## magnesium metasilicate ilmenite, Ir_Mg center, 1/14 substitution
HSE results
theoretical energy separation between the highest filled and lowest empty states: 1.955 eV
total magnetization of the cell: 1 μ_B

## perovskite lanthanum lutetium oxide, Y_Lu center, 1/8 substitution
SevenNet-l3i5 (machine-learned potential) results
substitutional energy: 0.56 eV